PBEsol run on trigonal Nb₄IrRhAl₆ (space group P3̄m1) finished: calculated bandgap energy = 0.0 eV